At the r2SCAN level, delafossite CuInO2 [R-3m] (+1.5% shear strain between [1-100] and [11-20]) shows an effective mass of electrons of 0.51 m0.
According to r2SCAN, monoclinic Rb2SeTeTl2 [C2/c] (on the lattice of Cs2Rb2TeSe) has an effective mass of electrons of 0.50 m0.
According to PBEsol, monoclinic GaLa2N6Sc3 [Pm] (remark: doubtful: the gap is so narrow that the bands may be inverted) has an effective mass of electrons of 0.24 m0.
At the r2SCAN level, K3AuS2 [R32] shows an effective mass of electrons of 0.55 m0.
At the r2SCAN level, a sheet of Sn3TeSeS4 (remark: doubtful) shows an effective mass of electrons of 0.35 m0.
According to r2SCAN, tetragonal AsCs2SbSr2 [P4mm] has an effective mass of electrons of 0.25 m0.
At the GLLB-SC level, orthorhombic AlGa2N3 [Cmc21] (-4.5% uniaxial strain along [001], other dimensions held) shows an effective mass of electrons of 0.27 m0.
At the TASK level, rhombohedral BInN2 [R3m] shows an effective mass of electrons of 0.22 m0.
According to PBEsol+D3, monoclinic F5H2NTe [P21] (at 1.5 GPa) has an effective mass of electrons of 0.90 m0.
At the vdW-DF3-opt2 level, tetragonal CTe2 [P42/mnm] shows an effective mass of electrons of 0.61 m0.
At the r2SCAN+D4 level, CH4N2S [P21/c] (at 8 GPa) shows an effective mass of electrons of 0.90 m0.
At the rVV10 level, monoclinic C7H4Br2O [P21/m] shows an effective mass of electrons of 4.18 m0.
At the PBEsol level, monoclinic Ga3In2P5 [Cm] (+2.4% uniaxial strain along [010], other dimensions held) shows an effective mass of electrons of 0.07 m0.
According to LDA, monoclinic C2N2O6S2 [C2/c] (at 1.5 GPa) has an effective mass of electrons of 3.48 m0.
At the PBEsol level, CaPAsO6 [P312] shows an effective mass of electrons of 0.58 m0.
According to r2SCAN+D3(BJ), monoclinic CO2 [C2/c] has an effective mass of electrons of 0.70 m0.
According to EV93, trigonal GeS7Sb4 [P-3m1] (-0.75% biaxial strain in the (0001) plane) has an effective mass of electrons of 0.27 m0.
At the r2SCAN+rVV10 level, rhombohedral Ag2Br6Ti [R-3] (remark: doubtful) shows an effective mass of electrons of 1.58 m0.
According to HSE06, tetragonal BiCu2NdO2Se2 [P4mm] has an effective mass of electrons of 0.22 m0.
At the PBEsol level, tetragonal Al3As4In2Sb [I-4m2] shows an effective mass of electrons of 0.06 m0.
At the PBEsol level, monoclinic As2BaO6 [C2/c] (+1.5% uniaxial strain along [001], other dimensions held) shows an effective mass of electrons of 0.48 m0.
According to PBEsol, Mg2Zn2STe3 [R3m] has an effective mass of electrons of 0.13 m0.
At the r2SCAN level, Sn3Ge2SiN8 [R3m] (+1% uniaxial strain along [1-100], other dimensions held) shows an effective mass of electrons of 0.20 m0.
At the r2SCAN level, orthorhombic NiO6Ta2 [Cmmm] (remark: not the ground state; doubtful) shows an effective mass of electrons of 0.87 m0.
At the PBEsol level, PbSrTi2O6 [P4/mmm] (at 6 GPa) shows an effective mass of electrons of 0.59 m0.
According to r2SCAN, MgGeO3 [R3] has an effective mass of electrons of 0.34 m0.
According to HSE06+D3, monoclinic GeS2Se2Sn [Cm] (+2% biaxial strain in the (100) plane) (remark: doubtful) has an effective mass of electrons of 0.35 m0.
According to mTASK, GeBr3 [R-3] (on the lattice of GeI3) has an effective mass of electrons of 4.51 m0.
According to r2SCAN, La3Y2LuO9 [P3m1] has an effective mass of electrons of 2.17 m0.
According to r2SCAN+D3(BJ), O1-NiO2 [P-3m1] (+3% uniaxial strain along [0001], other dimensions held) has an effective mass of electrons of 0.89 m0.
According to r2SCAN, orthorhombic GeSe2Sn [Pmn21] (+1% uniaxial strain along [100], other dimensions held) has an effective mass of electrons of 0.32 m0.
At the r2SCAN level, orthorhombic Al3Ga2N5 [Imm2] (+6.75% shear strain between [001] and [100]) shows an effective mass of electrons of 0.26 m0.